Simulation summary

| compound | symmetry | case | functional | density of states within about 0.4 eV of the Fermi level [states/eV per atom] |
|---|---|---|---|---|
| CaPd2PAs | I4mm | Si substituting for As, 1 in 9 | DFT (r2SCAN) | 0.384 |
| Nb₅Si₃ | Fmmm | - | HISS | 0.299 |